trigonal HoCuZn2O4 (P-3m1, trigonal) | r2SCAN | bulk modulus K 136 GPa
orthorhombic YbCoGe2 (Cmcm, orthorhombic) | r2SCAN | bulk modulus K 100 GPa
hexagonal ScMo2In2C2 (P6_3/mmc, hexagonal) | r2SCAN | bulk modulus K 149 GPa
hexagonal ordered Hf0.5Zr0.5Ni3 (P6_3/mmc, hexagonal) | r2SCAN | bulk modulus K 195 GPa
trigonal CsHf6Zr3N12 (P31m, trigonal) | PBEsol | bulk modulus K 83 GPa
triclinic La4Ti26N39 (P1, triclinic) | r2SCAN | bulk modulus K 158 GPa
tetragonal VGa3 (I4/mmm, tetragonal) | r²SCAN+rVV10 | bulk modulus K 135 GPa
Mn3FeCo4Sb2 (R-3m) | r2SCAN | bulk modulus K 177 GPa